{"compound": "reaction Ru(acac)3* → Ru(CH3C(O)CHC(CH2)O)(acac)2* + H* on Ru(0001) precovered with 5.0 H per nm²", "system": "1.59 nm² cell, acac: acetylacetonate", "method": "rev-vdW-DF2", "remark": "this method missed its lab check on clean surfaces' barriers; the search may have missed a lower arrangement of the layer; any barrier to entering the layer is left out", "energy of the transition state relative to the gas-phase reactant [eV]": -2.82}
{"compound": "the reaction HCOOH* → CHOH* + O* on Mo(110) precovered with 10.7 O per nm²", "system": "1.12 nm² cell", "method": "optB88-vdW//rev-vdW-DF2", "remark": "the same calculation in rev-vdW-DF2 missed its lab check on clean surfaces' barriers; the layer has a lower arrangement that the search missed; the barrier may be far too high, as the path may not begin at the reactant's lowest pose; counts from the reactant's rearranged layer; the top may be too high, as its layer is in a higher form than the reactant's; any barrier to entering the layer is left out", "energy of the transition state relative to the gas-phase reactant [eV]": -0.02}
{"compound": "Cl loss from MoCl5* to give MoCl4* and Cl* on the Si-terminated (112) facet of tetragonal-phase MoSi2 already carrying 7.3 H adatoms per nm²", "system": "1.24 nm² cell", "method": "RPBE//rev-vdW-DF2", "remark": "the surface itself rearranges; the layer rearranges into a higher form than its reference, and a lower one may exist", "energy of the transition state relative to the gas-phase reactant [eV]": -0.11}
{"compound": "the reaction HCOOH* → HCO* + OH* on Rh(111) precovered with 6.0 CO per nm²", "system": "1.01 nm² cell", "method": "optB88-vdW//rev-vdW-DF2", "remark": "the same calculation in rev-vdW-DF2 missed its lab check on clean surfaces' barriers; the barrier may be too high, as the path starts above the reactants' lowest state; any barrier to entering the layer is left out", "energy of the transition state relative to the gas-phase reactant [eV]": -0.33}
{"compound": "the reaction Ir(MeCp)(cod)* → Ir(cyclo[CCH2CH2CHCHCH2CH2CH])(MeCp)* + H* on Ir(111) precovered with 5.6 NH per nm²", "system": "1.61 nm² cell, cod: 1,5-cyclooctadiene", "method": "RPBE//rev-vdW-DF2", "remark": "the layer has a lower arrangement that the search missed; the search may have missed a lower arrangement of the layer; any barrier to entering the layer is left out", "energy of the transition state relative to the gas-phase reactant [eV]": 2.12}
{"compound": "reaction AlH(CH3)2* → Al(CH3)2* + H* on Al-terminated θ-CuAl2(001) precovered with 2.2 acac per nm²", "system": "1.83 nm² cell, acac: acetylacetonate", "method": "r2SCAN+rVV10//rev-vdW-DF2", "remark": "the same calculation in rev-vdW-DF2 missed its lab check on clean surfaces' barriers; the layer has a lower arrangement that the search missed; the surface itself rearranges; counts from the reactant's rearranged layer", "energy of the transition state relative to the gas-phase reactant [eV]": -1.20}
{"compound": "reaction Ni(CO)4* → Ni(CO)3* + CO* on Al/Ni-terminated NiAl(110) precovered with 4.3 CO per nm²", "system": "0.94 nm² cell", "method": "r2SCAN+rVV10//rev-vdW-DF2", "remark": "the same calculation in rev-vdW-DF2 missed its lab check on clean surfaces' barriers; any barrier to entering the layer is left out", "energy of the transition state relative to the gas-phase reactant [eV]": -0.54}
{"compound": "the reaction TiI4* → TiI3* + I* on Si-terminated C49-TiSi2(021) (axes a < c < b)", "method": "optB88-vdW//rev-vdW-DF2", "remark": "the same calculation in rev-vdW-DF2 missed its lab check; the saddle has no imaginary mode on a rigid slab; the surface itself rearranges; it probably has a faster way to split", "energy of the transition state relative to the gas-phase reactant [eV]": -1.81}